First-principles data

| compound | case | method | remark | net spin moment (charge state 0) [μB] | shortest distance across the vacancy, Si-Si (charge state 0) [Å] |
|---|---|---|---|---|---|
| C vacancy near the interface of nitridated SiO2 with the polar faces of 4H-SiC | 5.8 Å into the 4H-SiC from interface 2, the C face, (000-1), of 4H-SiC against nitrided SiO2, at a site bonded to 4 Si | HSE | one site in one model | 0.00 | 2.66 |